Calculated properties

Q: What does DFT-r2SCAN give for AlAs (F-43m) (in tension along [210], other stresses relaxed)?
A: The d(Al–As) of the most stretched bond at tensile strain ε = 12.5% is 2.564 angstrom, the d(Al–As) of the most stretched bond at tensile strain ε = 15% is 2.592 angstrom, the d(Al–As) of the most stretched bond at tensile strain ε = 17.5% is 2.622 angstrom, the d(Al–As) of the most stretched bond at tensile strain ε = 20% is 2.654 angstrom, the d(Al–As) of the most stretched bond at tensile strain ε = 22.5% is 2.686 angstrom and the d(Al–As) of the most stretched bond at tensile strain ε = 25% is 2.718 angstrom.